{"formula": "α-quartz GeO2", "case": "defect pair of Al replacing Ge and Si replacing Ge, charge 0, spin 1/2, about C1 symmetry, nucleus: Ge with 4 O at 1.72 to 1.82 Å, 1.82 Å from the atom with the most spin", "xc": "PBEsol on HSE06 geometries", "remark": "HSE06, which gave the structure, may spread the hole too far", "⁷³Ge quadrupolar coupling constant [MHz]": -24.7, "Voronoi spin population of the atom [electrons]": -0.005}